Relaxed structures from a DFT study of the Ga vacancy at the As core of the Frank partial of vacancy type in GaAs (F-43m)

They can include metastable forms and reference structures, such as a clean host or a free molecule. Learned potentials proposed many of the starting structures, and made any amorphous part.

The defect in the dipole's cell (As308Ga307, charge -2, net moment 1 μB), relaxed in r2SCAN:
615
Lattice="21.3215 -21.2769 -1.8854 20.0624 21.2769 1.9412 0 0 16.0337" pbc="T T T"
Ga 24.006 -14.371 0.035
Ga 14.817 -7.386 0.04
Ga 7.859 -6.665 0.026
As 21.718 -5.313 0.046
As 14.834 -4.953 0.026
Ga 24.022 -4.553 0.048
Ga 17.18 -4.327 0.043
As 7.894 -4.212 0.017
Ga 10.255 -3.644 -0.01
Ga 3.349 -2.997 0.008
As 24.098 -2.115 0.034
As 17.223 -1.904 0.042
Ga 29.524 -1.666 0.032
Ga 19.539 -1.171 0.039
Ga 26.356 -1.217 0.02
As 3.479 -0.527 0.009
As 37.715 -0.325 0.038
As 19.112 -18.33 0.079
Ga 21.506 -17.581 0.077
As 21.622 -15.119 0.055
Ga 16.964 -14.095 0.063
As 24.036 -11.896 0.056
As 17.026 -11.631 0.057
Ga 26.381 -11.09 0.064
Ga 19.38 -10.95 0.057
Ga 12.44 -10.405 0.06
As 26.327 -8.609 0.059
As 19.4 -8.498 0.052
As 12.451 -7.956 0.064
Ga 21.728 -7.763 0.055
Ga 28.53 -7.547 0.077
As 33.114 -7.307 0.089
Ga 35.319 -6.175 0.074
As 28.5 -5.149 0.059
Ga 30.549 -3.836 0.065
As 35.296 -3.668 0.064
Ga 37.657 -2.814 0.055
Ga 12.588 -0.775 0.106
As 12.667 1.574 0.775
As 13.922 7.711 1.835
Ga 27.556 -14.428 1.928
Ga 16.197 8.592 1.906
As 21.04 17.551 1.947
As 8.966 -7.587 2.037
As 18.298 -5.183 2.049
As 4.482 -3.874 2.022
Ga 6.866 -3.219 2.026
As 20.677 -2.018 2.037
As 27.715 -1.925 2.049
Ga 22.987 -1.256 2.041
Ga 16.08 -1.071 2.039
As 7.07 -0.731 2.046
As 34.065 -0.269 2.036
Ga 4.742 0.25 2.013
Ga 38.959 0.47 2.04
Ga 31.868 1.014 2.022
As 22.969 1.174 2.024
As 16.215 1.332 2.022
Ga 25.277 1.952 2.022
Ga 18.486 2.11 2.015
As 4.916 2.722 1.983
As 32.154 3.493 2.009
Ga 7.288 3.553 1.988
Ga 34.543 4.045 2.013
As 25.28 4.359 2.004
As 18.468 4.539 1.981
Ga 27.628 4.927 2.004
Ga 13.701 5.287 1.999
Ga 20.769 5.304 1.987
As 7.59 6.001 1.96
As 34.663 6.527 1.999
As 27.717 7.357 1.988
As 20.815 7.741 1.967
Ga 30.1 7.862 1.993
Ga 23.134 8.471 1.978
As 30.131 10.314 1.983
As 23.181 10.911 1.968
As 16.326 11.049 1.956
Ga 11.785 11.522 2.005
Ga 25.521 11.586 1.973
Ga 18.622 11.866 1.96
As 25.556 14.026 1.964
As 18.644 14.327 1.954
Ga 20.979 15.095 1.957
As 22.674 -18.415 2.091
Ga 17.946 -17.479 2.082
As 25.156 -15.169 2.051
As 18.085 -15.003 2.066
Ga 20.457 -14.28 2.061
As 20.518 -11.815 2.061
As 27.579 -11.846 2.058
As 13.564 -11.336 2.055
Ga 22.868 -11.064 2.057
Ga 15.92 -10.715 2.062
Ga 29.72 -10.498 2.137
As 22.871 -8.599 2.059
As 15.937 -8.264 2.056
As 29.758 -8.049 2.096
Ga 25.185 -7.786 2.061
Ga 18.287 -7.623 2.057
Ga 11.323 -6.995 2.055
Ga 31.897 -6.695 2.089
As 25.163 -5.326 2.056
As 11.331 -4.532 2.057
Ga 20.615 -4.458 2.052
Ga 27.403 -4.354 2.066
As 31.88 -4.191 2.075
Ga 13.732 -4.135 2.051
Ga 34.058 -2.884 2.061
As 13.724 -1.739 2.066
As 11.252 4.95 2.086
As 9.781 10.083 2.177
As 10.409 7.724 3.081
As 12.647 1.593 3.26
Ga 12.69 8.427 3.804
Ga 14.973 2.181 3.921
Ga 10.945 3.384 3.94
As 15.042 4.577 3.93
As 17.367 7.803 3.916
As 17.514 17.627 3.947
Ga 19.88 18.407 3.947
As 19.969 20.88 3.93
Ga 26.353 -11.079 4.044
Ga 12.452 -10.406 4.05
As 12.467 -7.96 4.034
Ga 7.867 -6.658 4.044
As 7.904 -4.194 4.045
Ga 3.34 -2.984 4.02
As 17.24 -1.896 4.032
Ga 29.522 -1.668 4.018
Ga 19.552 -1.163 4.033
Ga 12.656 -0.726 4.046
As 3.458 -0.508 4.002
As 37.707 -0.332 4.042
Ga 1.144 0.392 3.989
As 30.529 0.521 4.033
Ga 35.361 0.54 4.031
As 26.381 1.157 4.043
As 19.529 1.271 4.048
Ga 21.832 2.018 4.024
As 8.522 2.593 3.972
As 35.621 3.066 4.022
Ga 3.75 3.631 3.963
As 28.723 4.123 4.029
As 21.876 4.453 3.998
Ga 31.115 4.486 4.027
Ga 24.188 5.189 4.02
Ga 17.327 5.371 3.966
As 31.214 6.94 4.003
Ga 33.583 7.484 4.006
As 24.253 7.617 3.981
Ga 26.597 8.268 3.971
Ga 19.678 8.585 3.96
As 26.642 10.697 3.972
As 12.984 10.84 3.98
As 19.749 11.032 3.969
Ga 29.018 11.238 3.985
Ga 22.072 11.784 3.973
Ga 15.193 11.85 3.966
As 22.115 14.237 3.965
As 15.181 14.318 3.961
Ga 24.466 14.941 3.971
Ga 17.492 15.163 3.958
As 19.108 -18.333 4.093
Ga 21.5 -17.582 4.093
As 21.604 -15.119 4.074
Ga 23.974 -14.361 4.053
Ga 16.967 -14.102 4.072
As 24.017 -11.891 4.067
As 17.032 -11.638 4.064
Ga 19.387 -10.955 4.069
As 26.319 -8.603 4.071
As 19.406 -8.502 4.063
Ga 21.736 -7.769 4.067
Ga 28.521 -7.541 4.107
Ga 14.829 -7.378 4.072
As 33.086 -7.371 4.084
Ga 35.291 -6.208 4.073
As 21.724 -5.318 4.059
As 28.494 -5.145 4.084
As 14.846 -4.942 4.076
Ga 24.029 -4.562 4.067
Ga 17.192 -4.32 4.054
Ga 30.546 -3.838 4.086
Ga 10.272 -3.656 4.137
As 35.284 -3.69 4.061
Ga 37.643 -2.825 4.062
As 24.098 -2.122 4.054
Ga 26.355 -1.224 4.061
Ga 8.226 0.104 4.103
As 10.332 -1.234 4.759
Ga 28.598 1.836 4.792
Ga 9.607 7.62 5.49
As 13.878 7.582 5.806
Ga 7.388 3.624 5.946
As 7.433 6.175 5.855
Ga 16.163 8.531 5.906
Ga 11.711 11.426 5.949
Ga 27.541 -14.342 5.99
As 8.985 -7.592 6.044
As 4.471 -3.868 6.025
Ga 6.838 -3.181 6.037
As 20.657 -2.025 6.047
Ga 16.173 -1.006 6.033
As 6.913 -0.656 6.043
As 34.125 -0.306 6.046
Ga 4.66 0.331 6.002
Ga 31.927 0.889 6.034
As 22.922 1.166 6.029
As 15.997 1.4 6.038
Ga 25.2 1.917 6.032
Ga 18.338 2.129 6.023
As 4.956 2.812 5.965
As 32.152 3.425 6.02
Ga 34.529 4.033 6.025
As 25.313 4.345 6.011
As 18.445 4.555 5.99
Ga 13.825 5.128 5.957
Ga 27.649 5.061 6.01
Ga 20.755 5.295 5.996
As 34.665 6.517 6.013
As 27.704 7.456 5.995
As 20.82 7.736 5.959
Ga 30.104 7.879 6.001
Ga 23.139 8.475 5.978
As 9.598 10.093 5.987
As 30.142 10.327 5.992
As 23.188 10.914 5.978
As 16.3 11 5.964
Ga 25.534 11.572 5.983
Ga 18.601 11.847 5.973
As 25.567 14.02 5.976
As 18.632 14.312 5.964
Ga 20.97 15.089 5.966
As 21.033 17.549 5.955
As 22.697 -18.408 6.097
Ga 17.945 -17.477 6.094
As 25.167 -15.159 6.058
As 18.085 -15 6.083
Ga 20.458 -14.278 6.084
As 20.525 -11.813 6.08
As 27.536 -11.818 6.072
As 13.56 -11.327 6.064
Ga 22.877 -11.063 6.082
Ga 15.924 -10.734 6.07
Ga 29.715 -10.579 6.093
As 22.877 -8.599 6.08
As 15.947 -8.29 6.063
As 29.779 -8.112 6.1
Ga 25.196 -7.796 6.089
Ga 18.291 -7.628 6.067
Ga 11.37 -7.1 6.055
Ga 31.897 -6.722 6.086
As 25.169 -5.335 6.08
As 18.299 -5.189 6.058
As 11.408 -4.673 6.051
Ga 20.614 -4.464 6.061
Ga 27.418 -4.382 6.108
As 31.886 -4.211 6.086
Ga 13.732 -3.985 6.059
Ga 34.072 -2.912 6.068
As 27.73 -1.946 6.079
As 13.822 -1.527 6.065
Ga 22.967 -1.264 6.052
Ga 38.95 0.465 6.052
As 12.034 3.478 6.143
As 10.367 -1.203 7.307
Ga 28.597 1.833 7.265
As 10.651 6.931 7.619
Ga 8.316 0.195 7.916
Ga 10.687 4.41 7.942
As 17.394 7.799 7.913
Ga 12.789 8.232 7.856
As 12.889 10.705 7.94
As 19.97 20.881 7.944
Ga 14.826 -7.384 8.05
Ga 7.875 -6.655 8.04
As 14.846 -4.948 8.035
As 7.918 -4.191 8.02
Ga 10.28 -3.629 7.956
Ga 3.35 -2.965 8.025
As 3.472 -0.482 8.021
Ga 1.15 0.397 8.011
As 30.523 0.513 8.032
As 26.381 1.158 8.029
As 19.531 1.273 8.002
Ga 21.832 2.021 8.026
As 8.579 2.805 7.967
As 35.621 3.062 8.031
Ga 3.784 3.641 7.975
As 28.721 4.128 7.997
As 21.874 4.456 8.005
Ga 31.114 4.486 8.006
As 15.067 4.554 8.001
Ga 24.186 5.192 7.994
Ga 17.344 5.367 8.011
As 31.214 6.94 8.004
Ga 33.581 7.491 8.012
As 24.25 7.62 7.988
Ga 26.596 8.266 8.014
Ga 19.699 8.585 7.952
As 26.644 10.695 7.997
As 19.754 11.033 7.974
Ga 29.019 11.234 7.995
Ga 15.119 11.782 7.953
Ga 22.077 11.787 7.98
As 22.116 14.24 7.971
As 15.149 14.271 7.96
Ga 24.467 14.944 7.974
Ga 17.467 15.14 7.962
As 17.501 17.612 7.953
Ga 19.872 18.404 7.956
As 19.119 -18.33 8.097
Ga 21.515 -17.579 8.1
As 21.63 -15.117 8.089
Ga 24.012 -14.363 8.089
Ga 16.966 -14.097 8.086
As 24.034 -11.894 8.098
As 17.033 -11.633 8.08
Ga 26.375 -11.092 8.11
Ga 19.388 -10.951 8.083
Ga 12.445 -10.416 8.074
As 26.342 -8.619 8.104
As 19.406 -8.499 8.076
As 12.463 -7.967 8.078
Ga 21.735 -7.766 8.083
Ga 28.581 -7.629 8.149
As 33.085 -7.418 8.078
Ga 35.286 -6.232 8.081
As 21.72 -5.316 8.072
As 28.531 -5.211 8.113
Ga 24.025 -4.561 8.08
Ga 17.188 -4.314 8.054
Ga 30.552 -3.851 8.096
As 35.283 -3.707 8.075
Ga 37.641 -2.834 8.072
As 24.091 -2.12 8.061
As 17.232 -1.889 8.052
Ga 29.521 -1.681 8.054
Ga 19.544 -1.161 8.052
Ga 26.348 -1.224 8.056
Ga 12.68 -0.592 8.062
As 37.705 -0.338 8.061
Ga 35.36 0.535 8.059
Ga 14.911 2.149 8.151
As 12.563 1.746 8.828
Ga 9.467 7.546 9.653
As 7.38 6.14 9.909
As 14.061 7.694 9.868
Ga 16.31 8.605 9.927
Ga 11.723 11.365 9.949
As 8.97 -7.586 10.05
Ga 11.325 -6.988 10.047
As 11.332 -4.523 10.036
Ga 13.73 -4.117 10.045
As 4.499 -3.856 10.023
Ga 6.885 -3.19 10.017
As 13.722 -1.72 10.016
Ga 16.077 -1.057 10.047
As 7.114 -0.682 9.96
Ga 4.787 0.293 9.993
Ga 31.867 1.007 10.04
As 22.962 1.18 10.035
As 16.226 1.346 10.034
Ga 25.27 1.959 10.036
Ga 18.493 2.113 10.031
As 4.972 2.793 9.993
As 32.153 3.488 10.026
Ga 7.39 3.566 9.974
Ga 34.542 4.043 10.031
As 25.273 4.365 10.019
As 18.476 4.544 10.017
Ga 27.624 4.926 10.02
Ga 13.972 5.292 10.03
Ga 20.775 5.308 10.013
As 34.665 6.525 10.02
As 27.715 7.357 10.004
As 20.818 7.746 9.971
Ga 30.099 7.859 10.009
Ga 23.137 8.477 9.988
As 9.596 10.004 9.96
As 30.135 10.311 10
As 23.192 10.918 9.985
As 16.311 11.049 9.96
Ga 25.532 11.594 9.99
Ga 18.615 11.874 9.971
As 25.571 14.037 9.978
As 18.641 14.331 9.968
Ga 20.981 15.103 9.972
As 21.042 17.562 9.961
As 22.699 -18.415 10.105
Ga 17.948 -17.479 10.099
As 25.2 -15.184 10.1
As 18.089 -15.003 10.088
Ga 27.596 -14.411 10.101
Ga 20.464 -14.28 10.092
As 27.573 -11.885 10.139
As 20.527 -11.815 10.09
As 13.563 -11.336 10.074
Ga 22.88 -11.065 10.104
Ga 15.918 -10.712 10.077
As 22.88 -8.601 10.09
As 15.934 -8.261 10.071
Ga 25.2 -7.799 10.106
Ga 18.283 -7.618 10.074
Ga 31.912 -6.762 10.09
As 25.17 -5.338 10.086
As 18.29 -5.177 10.066
Ga 20.607 -4.453 10.069
Ga 27.423 -4.393 10.102
As 31.896 -4.244 10.084
Ga 34.06 -2.905 10.072
As 20.664 -2.012 10.057
As 27.71 -1.953 10.075
Ga 22.972 -1.25 10.059
As 34.062 -0.281 10.053
Ga 38.958 0.469 10.057
Ga 29.81 -10.781 10.163
As 29.841 -8.258 10.159
As 11.565 4.745 10.334
As 12.748 1.496 11.349
As 10.859 6.825 11.51
Ga 12.875 8.296 11.87
As 12.454 -7.945 12.045
As 7.896 -4.202 12.038
Ga 3.357 -2.981 12.023
Ga 29.525 -1.686 12.026
Ga 12.624 -0.82 12.023
As 3.496 -0.506 11.987
Ga 8.278 0.027 12.03
Ga 1.172 0.391 11.997
As 30.527 0.508 12.048
Ga 35.362 0.537 12.045
Ga 21.835 2.02 12.041
Ga 15.026 2.158 11.973
As 8.546 2.528 11.978
As 35.622 3.065 12.038
Ga 3.787 3.614 12.005
As 28.722 4.12 12.042
As 21.878 4.456 12.023
Ga 31.113 4.486 12.04
Ga 24.189 5.193 12.039
Ga 17.36 5.369 12.026
As 31.212 6.94 12.02
Ga 33.581 7.484 12.024
As 24.25 7.621 11.997
As 17.416 7.803 11.956
Ga 26.595 8.269 11.986
Ga 19.717 8.589 11.981
As 26.645 10.698 11.988
As 12.888 10.751 11.979
As 19.754 11.039 11.977
Ga 29.021 11.238 11.999
Ga 15.133 11.792 11.966
Ga 22.078 11.793 11.984
As 22.124 14.247 11.976
As 15.156 14.277 11.971
Ga 24.477 14.953 11.982
Ga 17.474 15.143 11.971
As 17.507 17.613 11.962
Ga 19.876 18.404 11.963
As 19.969 20.88 11.951
As 19.117 -18.329 12.105
Ga 21.512 -17.585 12.109
As 21.628 -15.122 12.095
Ga 24.011 -14.375 12.108
Ga 16.962 -14.1 12.087
As 24.047 -11.902 12.107
As 17.025 -11.635 12.081
Ga 19.379 -10.951 12.087
Ga 12.446 -10.394 12.063
As 26.349 -8.626 12.112
As 19.398 -8.498 12.078
Ga 21.726 -7.764 12.084
Ga 28.592 -7.639 12.149
Ga 14.816 -7.369 12.08
As 33.11 -7.328 12.107
Ga 7.86 -6.66 12.051
Ga 35.316 -6.187 12.091
As 21.714 -5.314 12.073
As 28.538 -5.22 12.099
As 14.828 -4.933 12.083
Ga 24.017 -4.555 12.078
Ga 17.175 -4.316 12.069
Ga 30.557 -3.855 12.085
As 35.295 -3.678 12.076
Ga 10.257 -3.641 12.102
Ga 37.654 -2.819 12.077
As 24.087 -2.116 12.066
As 17.216 -1.892 12.052
Ga 19.533 -1.163 12.053
Ga 26.344 -1.222 12.066
As 37.712 -0.328 12.06
As 26.377 1.159 12.051
As 19.534 1.271 12.064
Ga 11.005 3.081 12.073
As 15.072 4.555 12.055
Ga 26.396 -11.102 12.152
As 10.322 -1.267 12.603
Ga 28.598 1.83 12.801
Ga 9.999 6.252 13.773
As 7.488 5.9 13.937
As 13.991 7.653 13.924
As 4.471 -3.882 14.035
Ga 6.844 -3.204 14.042
As 6.959 -0.706 14.029
Ga 4.688 0.25 14.021
Ga 31.927 0.891 14.046
As 22.923 1.168 14.045
Ga 25.202 1.919 14.043
As 4.949 2.72 14.005
Ga 7.378 3.418 14.006
As 32.151 3.427 14.033
Ga 34.528 4.035 14.039
As 25.318 4.347 14.026
As 18.456 4.546 14.04
Ga 27.652 5.063 14.023
Ga 13.821 5.229 14.042
Ga 20.766 5.295 14.028
As 34.661 6.519 14.029
As 27.701 7.457 14.011
As 20.826 7.736 13.992
Ga 30.101 7.882 14.016
Ga 23.143 8.474 14.002
Ga 16.258 8.568 13.957
As 30.139 10.33 14.009
As 23.185 10.913 13.992
As 16.305 11.03 13.973
Ga 11.802 11.504 14.023
Ga 25.53 11.57 13.997
Ga 18.608 11.863 13.976
As 25.562 14.016 13.988
As 18.64 14.324 13.976
Ga 20.979 15.097 13.977
As 21.045 17.556 13.966
As 22.694 -18.419 14.112
Ga 17.946 -17.477 14.106
As 25.236 -15.189 14.081
As 18.082 -15 14.093
Ga 20.454 -14.28 14.092
As 27.623 -11.917 14.131
As 20.519 -11.814 14.09
As 13.551 -11.317 14.079
Ga 22.87 -11.061 14.096
Ga 15.915 -10.726 14.083
As 22.871 -8.596 14.087
As 15.934 -8.282 14.076
Ga 25.187 -7.785 14.094
As 8.976 -7.589 14.059
Ga 18.279 -7.625 14.08
Ga 11.359 -7.075 14.07
Ga 31.899 -6.714 14.12
As 25.166 -5.325 14.079
As 18.287 -5.187 14.072
As 11.37 -4.655 14.065
Ga 20.603 -4.462 14.075
Ga 27.417 -4.37 14.075
As 31.89 -4.202 14.095
Ga 13.704 -4.008 14.078
Ga 34.077 -2.905 14.084
As 20.648 -2.025 14.063
As 27.734 -1.938 14.058
As 13.772 -1.563 14.09
Ga 22.959 -1.261 14.065
Ga 16.128 -1.044 14.067
As 34.127 -0.302 14.061
Ga 38.967 0.47 14.063
As 16.032 1.37 14.071
Ga 18.365 2.118 14.051
As 11.492 4.304 14.142
As 9.799 10.05 14.144
Ga 27.696 -14.49 14.159
As 29.831 -8.183 14.177
Ga 29.823 -10.707 14.25
Ga 28.597 1.84 15.275
As 10.34 7.999 15.431
As 10.309 -1.269 15.521
Ga 12.751 8.461 15.837
Ga 8.26 0.036 16.035
Ga 1.167 0.388 16.028
As 30.525 0.526 16.046
As 26.383 1.163 16.039
As 19.541 1.263 16.031
Ga 21.841 2.015 16.049
As 35.621 3.065 16.044
Ga 3.781 3.612 16.004
As 28.723 4.133 16.012
As 21.887 4.45 16.028
Ga 31.116 4.489 16.021
Ga 24.196 5.189 16.014
Ga 17.301 5.369 16.029
As 31.212 6.943 16.02
Ga 33.577 7.498 16.027
As 24.251 7.617 16.012
As 17.398 7.802 15.974
Ga 26.596 8.266 16.033
Ga 19.702 8.584 15.989
As 26.639 10.694 16.014
As 12.986 10.876 16.018
As 19.747 11.033 15.985
Ga 29.013 11.24 16.011
Ga 22.07 11.783 15.993
Ga 15.201 11.866 15.987
As 22.111 14.235 15.986
As 15.186 14.333 15.984
Ga 24.461 14.936 15.986
Ga 17.499 15.171 15.981
As 17.521 17.635 15.97
Ga 19.891 18.412 15.97
As 19.993 20.885 15.954
Ga 35.364 0.541 16.072
As 8.497 2.53 16.069
As 14.993 4.577 16.067
Ga 14.982 2.182 16.151
Ga 10.893 3.309 16.325
